Calculated properties

When the Br(Te) defect (site 3 of 3) in VAg3Te4 (Pmn21) (1 in 16) is calculated with r2SCAN+D3(BJ), the calculated electronic gap between occupied and empty levels is 0.000 eV. We ran r²SCAN on the (0001) surface of AlZn3V3 (P63/m) (8.7 Å film) and found that its average nearest-neighbour interatomic distance is 2.575 angstrom, its distance between the top and bottom atomic planes of the slab is 6.913 angstrom and its closest atom–atom distance is 2.461 angstrom. We ran GGA-PBEsol on the (101) surface of NbMo4Cr (P4/mmm) (11.8 Å film) and found that its WF is 3.93 eV. We ran HSE on MgLa4Zn (P4/mmm) and found that its electronic density of states near the Fermi level (within about 0.4 eV) is 0.959 states/eV per atom. We ran SOGGA11 on SnPt2Sr5 (I4/mcm) and found that its electronic density of states near the Fermi level (within about 0.4 eV) is 0.570 states/eV per atom. When a neutral Nb vacancy in ScNbSi (P4/nmm) (24-atom cell, from the pure elements) is calculated with rSCAN (remark: doubtful: it includes the strain energy of another functional's geometry), the E_form is 2.30 eV. When AuLiH2 (R-3m) is calculated with sX-LDA, the calculated band-gap energy is 1.41 eV. When Co2Fe3 (P4/mmm) is calculated with MACE-MPA-0 (machine-learned potential), the average volume per atom is 11.7 Å³/atom.